TmCsTe2 (space group R-3m) by PBEsol → atomic volume 38 Å³/atom
In8As7Sb (space group R3), +1.5% [11-20] uniaxial strain by SevenNet-0 (machine-learned potential) → atomic volume 28 Å³/atom
YPb2TaO6 (yttrium lead tantalum oxide) (space group I4/m), external pressure of 6 GPa by PBEsol → atomic volume 14 Å³/atom
CsOsBr6 (cesium osmium bromide) (space group R-3m) by vdW-DF2 → atomic volume 39 Å³/atom
Hf4Pt4AlInSb2 (space group I-4) by OFR2 → atomic volume 21 Å³/atom
Ba-Rh-Sn compound BaRh2Sn (space group P63/mmc), (10-10) in-plane biaxial strain of -1% by PBEsol → atomic volume 24 Å³/atom
HfMnGaC (hafnium manganese gallium carbide) (space group P-6m2) by MACE-MPA-0 (machine-learned potential) → atomic volume 14 Å³/atom
Hf4GaC2Te (space group P-6m2) by rMS-RPBEl → atomic volume 17 Å³/atom